Calculated properties

With PBEsol+SOC, we obtain for cubic MnFeRhGe (F-43m) a D(E) averaged from about 0.2 eV below to about 0.2 eV above E_F of 0.643 states/eV per atom, a highest spin moment of any atom of 2.981 μB and a largest absolute orbital contribution to an atom's magnetic moment of 0.027 μB.
Calculations on orthorhombic MoPtSi (Cmmm) with OFR2 yield a D(E) averaged from about 0.2 eV below to about 0.2 eV above E_F of 0.594 states/eV per atom.
Calculations on orthorhombic WMo (Cmm2) ((001) in-plane biaxial strain of +3%, no out-of-plane cell relaxation) with r2SCAN+rVV10 yield a D(E) averaged from about 0.2 eV below to about 0.2 eV above E_F of 0.505 states/eV per atom.
Calculations on hexagonal CaCo5 (P6/mmm) with PBEsol yield a D(E) averaged from about 0.2 eV below to about 0.2 eV above E_F of 1.512 states/eV per atom, a DOS spin polarization near E_F of -82.13 % and a highest spin moment of any atom of 1.642 μB.